DFT results

BiInO3 (C2/c) by r2SCAN → stiffness matrix element C44 35.1 GPa, stiffness matrix element C55 47.6 GPa, stiffness matrix element C66 45.7 GPa, stiffness matrix element C15 10.0 GPa, stiffness matrix element C25 2.6 GPa, stiffness matrix element C35 -3.1 GPa